Computed values

With r²SCAN+rVV10 with HSE06 band edges, we obtain for Mo0.25W0.75Se2 on WTe2 an electron barrier from the lower sheet into the upper of -0.00818 eV.